antiparallel bilayer of CdI2-type ZnCl2 on H-MoTe2 midway between AbA BaC and AbA CbA stacking, stacking listed bottom to top, anions in uppercase, layers strained to a common in-plane lattice constant
functional: LDA
remark: not checked against measurements
stacking energy relative to AbA BaC: 15.05 meV per unit cell
distance from the top atomic plane of the lower layer to the bottom atomic plane of the upper layer: 3.409 Å
Δφ (electrostatic potential in vacuum, above minus below): 128.1 mV

an antiparallel bilayer of MgCl2 on H-MoTe2 midway between AbA BaC and AbA CbA stacking, sites lettered from the bottom, anions in capitals, strained to a common lattice
functional: LDA
remark: not checked against measurements
stacking energy relative to AbA BaC: 13.41 meV per unit cell
distance from the top atomic plane of the lower layer to the bottom atomic plane of the upper layer: 3.443 Å
Δφ (electrostatic potential in vacuum, above minus below): 159.1 mV

antiparallel bilayer of PtS2 on H-MoTe2 with its upper layer shifted 7/12 of the cell's long diagonal from AbA AcB stacking, sites lettered from the bottom, anions in capitals, strained to a common lattice, AbA BaC is at 1/3
functional: r²SCAN+rVV10
remark: not checked against measurements
stacking energy relative to AbA BaC: 21.67 meV per unit cell
distance from the top atomic plane of the lower layer to the bottom atomic plane of the upper layer: 3.329 Å
Δφ (electrostatic potential in vacuum, above minus below): -276.4 mV

antiparallel bilayer of HfS2 on H-MoTe2 in AbA CbA stacking, stacking listed bottom to top, anions in uppercase, layers strained to a common in-plane lattice constant
functional: r²SCAN+rVV10
remark: not checked against measurements; rough, as the gap is nearly or fully closed
stacking energy relative to AbA BaC: -8.35 meV per unit cell
distance from the top atomic plane of the lower layer to the bottom atomic plane of the upper layer: 3.284 Å
Δφ (electrostatic potential in vacuum, above minus below): -162.0 mV
in-plane rigid-layer mode frequency: 14.6 cm^-1
rigid-layer breathing mode frequency: 27.2 cm^-1
interlayer charge transfer (electrons moved from the lower to the upper layer): 4.56 ×10¹² cm⁻²

antiparallel SnS₂/H-MoTe₂ heterobilayer with AbA AcB stacking (SnS₂ on top), stacking listed bottom to top, anions in uppercase, layers strained to a common in-plane lattice constant
functional: r²SCAN+rVV10
remark: not checked against measurements
stacking energy relative to AbA BaC: 84.34 meV per unit cell
distance from the top atomic plane of the lower layer to the bottom atomic plane of the upper layer: 3.993 Å
Δφ (electrostatic potential in vacuum, above minus below): -4.0 mV

an antiparallel bilayer of ZrS2 on H-MoTe2 with its upper layer shifted 5/6 of the cell's long diagonal from AbA AcB stacking, sites lettered from the bottom, anions in capitals, strained to a common lattice, AbA BaC is at 1/3
functional: r²SCAN+rVV10
remark: not checked against measurements; rough, as the gap is nearly or fully closed
stacking energy relative to AbA BaC: 37.38 meV per unit cell
distance from the top atomic plane of the lower layer to the bottom atomic plane of the upper layer: 3.582 Å
Δφ (electrostatic potential in vacuum, above minus below): -302.3 mV

a bilayer of PtSSe (S-Pt-Se from the bottom) on H-MoTe2 with its upper layer shifted 5/12 of the cell's long diagonal from AbA AcB stacking, sites lettered from the bottom, anions in capitals, strained to a common lattice, AbA BaC is at 1/3
functional: r²SCAN+rVV10
remark: not checked against measurements
stacking energy relative to AbA BaC: 11.77 meV per unit cell
distance from the top atomic plane of the lower layer to the bottom atomic plane of the upper layer: 3.285 Å
Δφ (electrostatic potential in vacuum, above minus below): 428.7 mV